Ti₅CuIn₃ intermetallic in P6₃/mcm, no. 193
functional: PBE
largest atomic moment: 0.39 μB
magnetisation: 0.09 T
size of the spin polarisation at Fermi level: 2 %
lead of parallel spins over the best other order: 0.1 meV per magnetic atom

Eckstrom–Adcock carbide (Fe₇C₃) in P6₃mc, no. 186
functional: PBEsol+DMFT at 600 K with a fixed double counting, paramagnetic
paramagnet's gap by DMFT: 0.0 eV
mass enhancement by DMFT: 2.3
electronic heat capacity coefficient γ by DMFT, per formula unit: 94.1 mJ/(mol K²)
instantaneous local moment by DMFT: 2.05 μB
lasting local moment by DMFT: 1.0 μB

potassium sodium niobium oxide (K₂NaNbO₄) in P2₁/m, no. 11
functional: r²SCAN
density: 3.10 g/cm³
cohesive energy: 4.96 eV/atom

Be₄P₂O₅F₈ in C2, no. 5
functional: PBE
formation energy: -2.8 eV/atom